DFT results

With ωB97M-V//ωB97X-D3(BJ), we obtain for the gas-phase ion-pair formation e⁻ + BMe2Br → BMe2⁺ + Br⁻ + e⁻ (remark: not checked against measurements) a reaction threshold energy from thermochemistry at 0 K of 7.19 eV.

With LAK on r²SCAN geometries, we obtain for a Zn atom (bonded to 4 O; 3.96 Å from the defect) at interstitial H (charge +1; as a hydroxyl; nearest metals Zn at 2.3 Å, In at 2.3 Å, Zn at 2.4 Å, Ga at 2.7 Å and Zn at 3.0 Å) in amorphous In-Ga-Zn oxide (In:Ga:Zn = 2:1:3) (remark: such values missed their lab check; a learned potential made the glass) a ⁶⁷Zn NQCC (C_Q) of 15.8 MHz.

With HSE06-D3(BJ) on r²SCAN+rVV10 geometries, we obtain for a parallel bilayer of PtS2 on H-MoTe2 midway between AbA BcA and AbA CaB stacking (stacking listed bottom to top, anions in uppercase, layers strained to a common in-plane lattice constant) (remark: not checked against measurements; sensitive to the layer spacing, which this method didn't relax) an energy measured from the AbA BcA registry of 60.43 meV per unit cell.

Calculations on the reaction Ru(C6H6)* → Ru* + C6H6* on Ru/Si-terminated CsCl-type RuSi(110) with rev-vdW-DF2 (remark: this method puts whole depositions too far uphill) yield a surface reaction energy ΔE, each adsorbate in its own cell of 1.65 eV.